First-principles data

At the ωB97M-V/C-PCM//B3LYP-D4 level, Al–O bond cleavage in AlCl2(H2O)-OAl(OH)2(H2O) (a cluster model of Al2O3) by H3PO4 in aqueous solution (3 added explicit waters, c(etchant) = 1 mol/L, via initial addition of the new group to the metal) (remark: this method missed its lab check; the metal has fewer neighbors than in many solids, so may react far more easily than its film; the metal may hold too few waters; ωB97M-V's barriers on metals are below measured ones; forms with a further bridge, which can be much lower, were left out) shows a ΔG‡(25 °C, largest rise from reactants or any earlier minimum) of 47.3 kJ mol⁻¹ and a log₁₀(k_TST/s⁻¹) per bond (25 °C, [etchant] = 1 M) of 4.5.
At the LC-ωPBE-D3(BJ)/SMD//B3LYP-D4 level, Zr–O bond cleavage in Zr(OH)F2-OZr(OH)3 (a cluster model of ZrO2) by F⁻ in aqueous solution (3 added explicit waters, c(etchant) = 1 mol/L, via initial addition of the new group to the metal) (remark: this method missed its lab check; the metal has fewer neighbors than in many solids, so may react far more easily than its film; the metal may hold too few waters; ωB97M-V's barriers on metals are below measured ones; forms with a further bridge, which can be much lower, were left out) shows a ΔG‡(25 °C, largest rise from reactants or any earlier minimum) of 66.4 kJ mol⁻¹ and a log₁₀(k_TST/s⁻¹) per bond (25 °C, [etchant] = 1 M) of 1.2.
According to r2SCAN-D4/SMD//B3LYP-D4, the aqueous cleavage of the Si-N bond of SiF3-NHSiH3 (a cluster model of silicon nitride) by water (6 further explicit waters, in pure water, associative path) (remark: this method missed its lab check; rough, as its top isn't a saddle; ωB97M-V's Si-N barriers are far below those from measured etch rates) has a ΔG‡(25 °C, largest rise from reactants or any earlier minimum) of 24.2 kJ mol⁻¹ and a log10 of the pseudo-first-order Eyring rate constant per bond in s⁻¹ at 25 °C in pure water of 8.5.
At the LC-ωPBE-D3(BJ)/SMD//B3LYP-D4 level, the Si(OH)3-NHSi(NH2)3 + H2O reaction in aqueous solution (Si–N cleavage, silicon nitride cluster model) (neat H₂O, 3 added explicit H₂O, associative route other than the lowest-lying one located) (remark: this method missed its lab check; ωB97M-V's Si-N barriers are far below those from measured etch rates) shows a ΔG‡(25 °C, largest rise from reactants or any earlier minimum) of 76.2 kJ mol⁻¹.
At the LC-ωPBE-D3(BJ)/SMD//B3LYP-D4 level, the breaking of the Hf-O bond in a cluster model of HfO2, Hf(OH)F2-OHf(OH)3, by aqueous H2O2 along a pathway that preserves the latter's O-O bond (3 added explicit waters, c(etchant) = 1 mol/L, via initial addition of the new group to the metal) (remark: this method missed its lab check; the metal has fewer neighbors than in many solids, so may react far more easily than its film; the metal may hold too few waters; ωB97M-V's barriers on metals are below measured ones; forms with a further bridge, which can be much lower, were left out) shows a ΔG‡(25 °C, largest rise from reactants or any earlier minimum) of 67.8 kJ mol⁻¹ and a log₁₀(k_TST/s⁻¹) per bond (25 °C, [etchant] = 1 M) of 0.9.
According to ωB97M-V/SMD//B3LYP-D4, the oxidation of the Cd–Se bond in the CdSe cluster model Cd(OH)(H2O)2-SeH by Br2 in aqueous solution (3 additional explicit water molecules, 1 M etchant, stepwise oxidation) (remark: this method missed its lab check; rough, as its top isn't a saddle; the metal has fewer neighbors than in many solids, so may react far more easily than its film; the metal may hold too few waters; ωB97M-V's barriers on metals are below measured ones) has a ΔG‡(25 °C, largest rise from reactants or any earlier minimum) of 11.3 kJ mol⁻¹ and a log₁₀(k_TST/s⁻¹) per bond (25 °C, [etchant] = 1 M) of 10.8.
According to PBE0-D3(BJ)/SMD//B3LYP-D4, OH⁻ attack on a Si(OH)F2-OSiH3 cluster representing SiO2 with Si–O bond rupture in aqueous medium (no added explicit water, 1 mol L⁻¹ etchant, associative reaction path) (remark: this method missed its lab check; with so few waters the barrier may be far off) has a ΔG‡(25 °C, largest rise from reactants or any earlier minimum) of 74.5 kJ mol⁻¹ and a log₁₀(k_TST/s⁻¹) per bond (25 °C, [etchant] = 1 M) of -0.3.
At the ωB97M-V/C-PCM//B3LYP-D4 level, H2F3⁻ attack on a Si(CH3)(OH)2-NHSiH3 cluster representing SiCN with Si–N bond rupture in aqueous medium (explicit solvation by 3 further H2O, 1 mol dm⁻³ etchant, associative mechanism as an alternative to the lowest route found) (remark: this method missed its lab check; ωB97M-V's Si-N barriers are far below those from measured etch rates) shows a ΔG‡(25 °C, largest rise from reactants or any earlier minimum) of 68.4 kJ mol⁻¹.
According to r2SCAN-D4/SMD//B3LYP-D4, NH3-assisted hydrolysis of the Si–C bond in Si(OH)F2-CH3 (a low-k organosilicate cluster model) in aqueous solution (extra explicit waters: 3, etchant: 1 M, mechanism: associative) (remark: this method missed its lab check) has a ΔG‡(25 °C, largest rise from reactants or any earlier minimum) of 128.3 kJ mol⁻¹ and a log₁₀(k_TST/s⁻¹) per bond (25 °C, [etchant] = 1 M) of -9.7.
At the ωB97M-V/C-PCM//B3LYP-D4 level, NH3-assisted hydrolysis of the Si–N bond in the silicon nitride cluster model Si(NHSiH3)F2-NHSiH3 in aqueous solution (explicit solvation by 3 further H2O, 1 mol dm⁻³ etchant, associative mechanism as an alternative to the lowest route found) (remark: this method missed its lab check; ωB97M-V's Si-N barriers are far below those from measured etch rates) shows a ΔG‡(25 °C, largest rise from reactants or any earlier minimum) of 42.4 kJ mol⁻¹.
At the PBE0-D3(BJ)/SMD//B3LYP-D4 level, the aqueous cleavage of the Si-O bond of SiF3-OSiH3 (a cluster model of SiO2) by water (helped by F⁻) (3 further explicit waters, etchant at 1 mol/L, an alternative to the lowest path found, associative path) (remark: this method missed its lab check; rough, as a constrained structure stands in for a saddle) shows a ΔG‡(25 °C, largest rise from reactants or any earlier minimum) of 38.6 kJ mol⁻¹.
According to ωB97M-V/SMD//B3LYP-D4, the aqueous reaction in which HO2⁻, keeping its O-O bond, cleaves the Ti-N bond of Ti(OH)3-NH2, modelling the oxidized surface of a nitride of Ti (extra explicit H2O: 3, etchant: 1 mol/L, path: alternative to lowest found, mechanism: metal binds incoming group first) (remark: this method missed its lab check; the metal has fewer neighbors than in many solids, so may react far more easily than its film; the metal may hold too few waters; ωB97M-V's barriers on metals are below measured ones) has a ΔG‡(25 °C, largest rise from reactants or any earlier minimum) of 32.6 kJ mol⁻¹.